DFT results

| crystal | symmetry | system | functional | remark | result | expt. |
|---|---|---|---|---|---|---|
| monoclinic ordered Hf0.5Zr0.5SeTe | #12 | (100) in-plane biaxial strain of -0.8% | rVV10 | without LO-TO splitting | highest optical phonon frequency at Γ 217 1/cm | - |
| B2 CoFe | #221 | - | DFT (LDA) | - | density of electronic states g(E) within roughly 0.4 eV on either side of the Fermi level 0.833 states/eV per atom; spin polarization around the Fermi energy -65.19 %; highest spin magnetic moment among all atomic sites 2.898 Bohr magnetons | ordered moment = 2.9 μB (for Fe, ordered alloy, neutron diffraction and magnetometer) |
| Ca2Cd3Se4Te | Cm | - | DFT-r2SCAN | - | formation energy per atom -1.24 eV/atom | - |
| YInGa2N4 | I-4 | -2.4% biaxial strain in the (001) plane | PET-OMat-S (machine-learned potential) | - | elastic strain energy 7.975 meV atom⁻¹; average in-plane stress (tensile positive) -3.821 GPa | - |
| tetragonal ordered CsBa0.25Sr0.75Bi | #121 | (001) in-plane biaxial strain of -0.8% | GLLB-SC | - | computed electronic band gap 2.22 eV | - |
| full-Heusler Co2FeSi | - | -2.4% strain applied along the [001] axis | DFT-r2SCAN | - | computed electronic band gap 0.00 eV | - |
| triclinic AgAlGeSe3S | #1 | - | WC | doubtful | m_e* 0.18 m0 | - |
| triclinic ordered Al0.25In0.75P0.5As0.25Sb0.25 | #1 | +2% strain applied along the [010] axis | SCAN | - | computed smallest valence-to-conduction band gap at the same k-point 0.691 eV | - |